{"compound": "zincblende GaAs", "space_group": "F-43m", "system": "defect pair of As-site N and As-site S, charge 0, spin 1/2, about Cs symmetry, nucleus: As with 4 Ga at 2.44 to 2.55 Å, 2.55 Å from the atom with the most spin, mean of 2 alike", "method": "hybrid DFT (HSE06)", "remark": "this charge is never the stable one; probably depends on the cell's size; the isotropic part lacks core polarization; in a test radical the isotropic part was over 25% off the all-electron value", "⁷⁵As principal hyperfine coupling constant of smallest magnitude [MHz]": 160, "intermediate-magnitude principal value of the ⁷⁵As hyperfine tensor [MHz]": 162, "⁷⁵As A-tensor principal value A_3 (ordered by increasing magnitude) [MHz]": 203}